Mn4Zn2CN (space group P-3m1) by r2SCAN meta-GGA => nearest neighbours (Mn–C) 2.00 Å, nearest neighbours (Mn–N) 2.02 Å, nearest neighbours (Mn–Zn) 2.67 Å
hexagonal Zr<sub>3</sub>Cu<sub>3</sub>Al<sub>2</sub> (space group P6<sub>3</sub>/mcm) by r2SCAN meta-GGA => volume 16.7 Å³/atom
tetragonal Pd<sub>9</sub>Au<sub>2</sub>Sb (space group P4/mmm), recoil-free γ-ray resonance absorption by antimony-121 by r2SCAN meta-GGA => isomer shift against InSb (Sb) 1.12 mm/s, quadrupole coupling (Sb) 1.77 mm/s, field gradient Vzz (Sb) -4.04 ×10²¹ V/m², field gradient's asymmetry (Sb) 0.00
monoclinic PtGeO<sub>4</sub> (space group C2/m) by r²SCAN+rVV10 => field gradient Vzz (Ge) 7.22 ×10²¹ V/m², field gradient's asymmetry (Ge) 0.32, quadrupole coupling size (Ge) 34.2 MHz, highest NQR line (Ge) 5.65 MHz
Tl3OAt (space group P63/mmc) by r²SCAN shifted to the HSE06 gap + SOC => calculated onset above band gap 0.03 eV, onset of direct absorption at 10 per μm 1.90 eV, direct absorption at 589 nm 22 per μm, efficiency of an ideal solar cell 0.5 μm thick by direct absorption 31.9 %
tetragonal Y<sub>2</sub>Ni<sub>2</sub>Ir<sub>2</sub>P<sub>3</sub> (space group I-4m2) by r2SCAN meta-GGA => elastic constant (C11) 299 GPa, elastic constant (C12) 128 GPa, elastic constant (C13) 94.6 GPa, elastic constant (C33) 318 GPa, elastic constant (C44) 64.9 GPa, elastic constant (C66) 113 GPa
orthorhombic Nb<sub>6</sub>VSn (space group Cmmm) by r2SCAN meta-GGA => electrons per atom (filled shells, Sn 5p) 2.9, band centre from the Fermi level (filled shells, Sn 5p) -3.30 eV
cubic SrCaAgAu (space group F-43m) by r2SCAN meta-GGA => absorption of a small sphere in water (400 to 700 nm) 34 μm²/μm³, absorption of a small sphere in water (700 to 1350 nm) 12 μm²/μm³
trigonal Ba<sub>3</sub>TiSn<sub>2</sub>O<sub>9</sub> (space group P-3m1) by r2SCAN meta-GGA => bulk modulus 166 GPa
BiCr2TaO8 (space group Cmmm) by r²SCAN+U => distance to the next valence band of its spin 0.02 eV
tetragonal ZrFe<sub>2</sub>SiP (space group I4mm) by r2SCAN meta-GGA => resistivity times mean free path along worst axis 28.4 ×10⁻¹⁶ Ω m²
hexagonal Hf<sub>4</sub>SnGeN<sub>2</sub> (space group P-6m2) by r2SCAN meta-GGA => unscreened plasma energy of free electrons 5.77 eV, least unscreened plasma energy over polarisations 3.53 eV, lowest plasmon 16.81 eV, plasmonic quality −ε1/ε2 at 633 nm 0.01, sunlight absorbed by an opaque piece 38 %, daylight through a 10 nm film 24 %
trigonal CdZn<sub>3</sub>O<sub>4</sub> (space group P3m1) by r2SCAN meta-GGA => electrons per atom (filled shells, Cd 4d) 9.9, band centre from the valence band top (filled shells, Cd 4d) -6.94 eV, electrons per atom (filled shells, Zn 3d) 9.9, band centre from the valence band top (filled shells, Zn 3d) -4.67 eV, electrons per atom (filled shells, O 2p) 5.4, band centre from the valence band top (filled shells, O 2p) -2.88 eV
hexagonal TaRhZn (space group P6<sub>3</sub>/mmc) by r2SCAN meta-GGA (remark: metallic, and in good metals electrons carry most of the heat) => bulk over shear modulus 3.28, longitudinal sound speed 4.79 km/s, transverse sound speed 2.23 km/s, mean sound speed 2.51 km/s, Debye temperature 304 K, minimum lattice thermal conductivity 0.85 W/(m K)
monoclinic Ca<sub>5</sub>PaN<sub>5</sub> (space group C2/m) by r2SCAN meta-GGA => mean Bader charge (Ca) 1.41 e, mean Bader charge (Pa) 2.48 e, mean Bader charge (N) -1.90 e
monoclinic InSb<sub>2</sub>S<sub>4</sub>I (space group C2/m) by r²SCAN+rVV10 => electron mass within layers 0.29 m_e, electron density of states mass 0.63 m_e, effective density of conduction states at 300 K 1.2e+19 per cm³, distance to the next conduction band 0.40 eV, hole mass 1.1 m_e, hole mass within layers 0.77 m_e